DFT results

compound  symmetry  system  theory  V/N [Å³ per atom]
NbTaLa2O8  No. 5  -2.25% biaxial strain in the (100) plane  PET-OMat-S+D3(BJ) (machine-learned potential)  13.5